DFT results

We ran r2SCAN meta-GGA on Ba6Sn2PbGe3 (C2) and found that its average distance between Sn and its 2 nearest neighbours is 2.825 angstrom and its average distance between Pb and its 2 nearest neighbours is 2.912 angstrom.
When CaPt3Al2 (P6/mmm, hexagonal) is calculated with r2SCAN+rVV10, the volume per atom is 17 Å3/atom.